Task: estimate the VASP (PBEsol with hybrid band edges) result for GaSb with 20% GaAs, doped with 10^19.7 cm⁻³ Zn, grown at 550 °C with anion share 0.42.
Answer: base-10 logarithm of the hole concentration per cm³ 19.70, acceptor ionization energy 0.0130 eV and supersaturation Δμ -0.122 eV

Q: What does VASP (PBEsol with hybrid band edges) give for CuGaSe2 containing 10^18.8 Be atoms/cm³, grown at 650 °C, anion richness 1 (0 = anion-poor, 1 = anion-rich) and copper share 0.75?
A: The base-10 logarithm of the hole concentration per cm³ is 17.71, the log10 of the compensating charge concentration in cm⁻³ is 20.23 and the supersaturation Δμ is -0.354 eV.